Simulation summary

LAK on r2SCAN geometries run on low-density amorphous InGaZnO4 (5.53 g/cm³), Ga atom (bonded to 4 O; 2.84 Å from the defect) at interstitial H (charge +1; as a hydroxyl; nearest metals In at 2.6 Å, In at 2.6 Å, In at 2.7 Å, Ga at 2.8 Å and Ga at 2.8 Å) (remark: such values missed their lab check; a learned potential made the glass; includes a lasting rearrangement of the glass) finished: C_Q (e²qQ/h) of ⁷¹Ga = -9.9 MHz